MgSnO3 (space group C2/m)
functional: HSE06@PBE
calculated smallest direct gap: 3.421 eV